First-principles data

According to HSE06@PBE, orthorhombic AlAs3In2 in No. 44 has a calculated smallest direct gap of 0.999 eV.
According to HSE06+D3(BJ), monoclinic C18H8N4O2 in No. 12 (+2% uniaxial strain along [100]) has a calculated smallest direct gap of 2.833 eV.
According to DSH, triclinic C4H5N3O5 in No. 2 (-3.6% biaxial strain in the (001) plane) has a calculated smallest direct gap of 5.380 eV.
At the DSH level, trigonal Ca2F2Te in No. 164 shows a calculated smallest direct gap of 3.314 eV.
According to r2SCAN+D3(BJ), cinnabar (HgS) in P3221 (at 1.5 GPa) has a calculated smallest direct gap of 1.522 eV. As measured, HgS (hexagonal, P3121) at ambient pressure has a band gap of 2.0 eV (300 K).
According to DFT-PBEsol, monoclinic Br3Cl2GeIRb2 in No. 8 has a calculated smallest direct gap of 0.402 eV.
At the optB88-vdW level, monoclinic C6H8N2O2 in No. 14 (-1.2% biaxial strain in the (001) plane) shows a calculated smallest direct gap of 2.253 eV.
According to DFT-HSE06, hexagonal AsCaLi in No. 187 has a calculated smallest direct gap of 1.819 eV.
According to GW (G0W0 from HSE06), CsNa2Sb in Fm-3m has a calculated smallest direct gap of 2.008 eV.
At the evGW@r2SCAN level, rhombohedral In2SSe2 in No. 160 (on the lattice of Sb2SSe2) shows a calculated smallest direct gap of 1.421 eV.
According to DFT-HSE06, NCl in P-1 has a calculated smallest direct gap of 4.438 eV.
At the GW (G0W0 from HSE06) level, NaNbWO6 in P-421m (+0.5% biaxial strain in the (001) plane) shows a calculated smallest direct gap of 4.349 eV.
According to AK13, rhombohedral As2CuK4Rb in No. 166 (on the lattice of RbK4CuSb2) has a calculated smallest direct gap of 2.805 eV.
At the HSE12s level, tetragonal FeGaO4 in No. 109 (-1.6% biaxial strain in the (001) plane) shows a calculated smallest direct gap of 0.927 eV and a largest on-site spin moment of 3.070 μB.
At the DD-PBE0 level, chalcopyrite MgSiP2 in I-42d (-0.5% uniaxial strain along [100]) shows a calculated smallest direct gap of 1.937 eV and a median photon energy of the optical transitions of 5.336 eV. In experiments on unstrained MgSiP2 (chalcopyrite, I-42d), the band gap is 2.03 eV (298 K, pseudodirect, E perpendicular to c, photoconductivity).
According to PBE0, trigonal CdPb2Se4Zn in No. 156 has a calculated smallest direct gap of 2.604 eV.
At the DFT-HSE06 level, monoclinic magnesium metaphosphate in No. 12 shows a calculated smallest direct gap of 7.330 eV and a median photon energy of the optical transitions of 14.52 eV.
According to HSE06+D3(BJ), triclinic C26H10N4S4 in No. 2 has a calculated smallest direct gap of 0.923 eV.
At the PBEsol+D3 level, Rb2MgCdF6 in Fm-3m (+1% biaxial strain in the (001) plane) shows a calculated smallest direct gap of 4.895 eV.
According to HSE06+D3, HgGaBr4 in P-1 has a calculated smallest direct gap of 3.578 eV.
According to DD-RSH-CAM, YGaO3 in P4mm (on the lattice of BiGaO3) has a calculated smallest direct gap of 6.222 eV.
At the AM05 level, trigonal AlCuO8W2 in No. 164 shows a calculated smallest direct gap of 1.865 eV.
At the DFT-HSE06 level, orthorhombic Al4As4GaSb in No. 44 (-0.75% biaxial strain in the (001) plane) shows a calculated smallest direct gap of 1.659 eV, an E(ε) − E(0) of 0.996 meV per atom and an avg. in-plane stress (+ = tension) of -0.854 GPa.
According to HSEsol, hexagonal As3B2Ga in No. 186 has a calculated smallest direct gap of 0.885 eV.